When InBi (P4/nmm) (-3.6% biaxial strain in the (100) plane) is calculated with sX-LDA (remark: doubtful), the mean Fermi speed is 6.173 10⁵ m/s.